DFT-LDA gives trigonal Sn2SSe3 (space group #156) a density of states within about 0.2 eV of the Fermi energy of 0.424 states/eV per atom.